DFT results

Calculations on BaScIn2 in P4/mmm, #123 with vdW-DF-cx (remark: doubtful: it includes the strain energy of another functional's geometry) yield a formation energy of -0.48 eV/atom. With DFT (PBEsol), we obtain for CuIn4AlTe8 in P-42m, #111 (remark: without LO-TO splitting) a highest zone-center phonon frequency of 309 cm-1.